Calculated properties

HSE run on Sc2MgO4 [Cmce], lattice fixed to that of MgLu2O4 finished: electron effective mass m* = 1.14 m₀
LDA run on C8H2F4O4 [C2/m], under 4.5 GPa pressure (remark: doubtful) finished: electron effective mass m* = 3.11 m₀
HISS run on C9H10As2 [P21] (remark: doubtful) finished: electron effective mass m* = 2.73 m₀
MS2 run on Mg4KSb3 [R-3m] finished: electron effective mass m* = 0.30 m₀
r²SCAN+D3(BJ) run on C15H7Cl2N4O2 [P21/c], under 2 GPa pressure finished: electron effective mass m* = 0.73 m₀
r²SCAN+rVV10 run on LaYO2Te [I4mm], -2.4% biaxial strain in the (001) plane finished: electron effective mass m* = 4.24 m₀
rev-vdW-DF2 run on BaP2O4H4 [Ccce] finished: electron effective mass m* = 0.74 m₀
r²SCAN run on LuLaH2O2S2 [Pm] finished: electron effective mass m* = 1.92 m₀